First-principles data

compound; system; theory; remark; result
H on O's site in a stack of monoclinic HfO2(010) between TiN(001) electrodes with 3.7 more O per nm²; 2.0 Å from the electrode's outer plane at interface 1, at a site bonded to 2 Hf + 1 Ti, 9.4×10¹³ per cm²; LAK; one site in one model; "defect-induced gain in Bader electrons of the electrode 0.54; Bader charge of the H atom -0.69 e"
interstitial O in a stack of amorphous ZrO2 between TiN(001) electrodes with 5.2 more O per nm²; 1.9 Å from the electrode's outer plane at interface 1, 8.6×10¹³ per cm²; PBEsol; one site in one model; "defect-induced gain in Bader electrons of the electrode -0.87; Bader charge of the O atom -1.17 e"